{"formula": "monoclinic BaCuP2", "sg": "P2/m", "xc": "r²SCAN", "interband contribution to ε2 at 3 eV": 6.6, "interband contribution to ε2 at 5 eV": 7.2}
{"formula": "hexagonal Nb2Fe3Cu", "sg": "P6_3/mmc", "xc": "r²SCAN", "optical dielectric constant (real part, 633 nm)": -5.1, "ε2 at 633 nm": 31}
{"formula": "orthorhombic LaPtAu", "sg": "Pmma", "xc": "r²SCAN", "width of the photon-energy range with hyperbolic dispersion [eV]": 0.00, "average interband ε₂ between 800 and 2500 nm": 32}
{"formula": "monoclinic Fe2Pd8Si", "sg": "C2/m", "xc": "r²SCAN", "magnetization M [μB per atom]": 0.7}
{"formula": "IrZn13", "sg": "C2/m", "xc": "r²SCAN", "elastic tensor component C46 [GPa]": -3.1}
{"formula": "NaLiBa2Cl6", "sg": "P21/c", "xc": "r2SCAN+rVV10", "electron DOS mass mde [m_0]": 5.0, "Nc at room temperature [per cm³]": 2.8e+20, "gap to the next-higher conduction band [eV]": 0.00, "effective mass of holes [m_0]": 3.1, "hole density-of-states effective mass [m_0]": 3.0, "effective density of states in the valence band at room temperature [per cm³]": 1.3e+20}
{"formula": "rhombohedral InAs3", "sg": "R-3m", "xc": "HSE06", "calculated SOC-corrected band gap [eV]": 0.00}
{"formula": "monoclinic PdCuZn", "sg": "P2_1/m", "xc": "r²SCAN", "average interband ε₂ between 800 and 2500 nm": 14}
{"formula": "orthorhombic AgMgF3", "sg": "Pnma", "xc": "r²SCAN", "energy separation ΔE to the next valence band [eV]": 0.00}
{"formula": "Y6Al3O", "sg": "Cmc21", "xc": "r²SCAN", "mean Bader basin volume V_Bader of Y [Å³]": 21.5, "mean Bader basin volume V_Bader of Al [Å³]": 37.7, "mean Bader basin volume V_Bader of O [Å³]": 14.3}
{"formula": "tetragonal MnNi2PdN", "sg": "P4/mmm", "xc": "r²SCAN", "remark": "metallic, and in good metals electrons carry most of the heat", "B/G": 2.41, "longitudinal sound velocity vL [km s⁻¹]": 5.95, "shear-wave speed cs [km s⁻¹]": 3.08, "average sound speed v_avg [km s⁻¹]": 3.44, "Debye temperature TD [K]": 457, "theoretical minimum κL [W/mK]": 1.3}
{"formula": "monoclinic CsRbMoSeS2", "sg": "C2/m", "xc": "r2SCAN+rVV10", "mean atomic volume [Å^3/atom]": 33}
{"formula": "monoclinic Rb3BiNp2Te6", "sg": "C2/m", "xc": "r2SCAN+rVV10", "electron DOS mass mde [m_0]": 6.1, "Nc at room temperature [per cm³]": 3.8e+20, "energy separation to the next conduction band of the same spin [eV]": 0.00, "effective mass of holes [m_0]": 11, "hole density-of-states effective mass [m_0]": 7.2, "effective density of states in the valence band at room temperature [per cm³]": 4.8e+20}
{"formula": "Ca2Ag7Al3", "sg": "P2/m", "xc": "r²SCAN", "Ca 3d PDOS at EF (states/eV/Ca atom)": 0.44, "Ag 4d PDOS at EF (states/eV/Ag atom)": 0.055, "Al 3p PDOS at EF (states/eV/Al atom)": 0.60}
{"formula": "triclinic C21H25NO6", "sg": "P1", "xc": "r2SCAN+rVV10 shifted to the HSE06 gap", "direct absorption edge (α = 1 μm⁻¹) [eV]": 4.35, "calculated blueshift of the absorption onset from the bandgap [eV]": 0.00, "direct absorption edge (α = 10 μm⁻¹) [eV]": 4.36, "coefficient of direct absorption for 589 nm light [per μm]": 0.00, "ideal solar cell efficiency for a 0.5 μm thick absorber with direct absorption only [%]": 0.0}
{"formula": "Rb2MgSn", "sg": "Cmcm", "xc": "r²SCAN", "mean atomic volume [Å^3/atom]": 43}